DFT results

Formula	Symmetry	System	Method	Elastic strain energy [meV per atom]	Uniaxial stress (tension positive) [GPa]
LN	P2₁/c	under uniaxial strain of +3% in the [010] direction, other dimensions fixed	PBEsol	5.044	4.661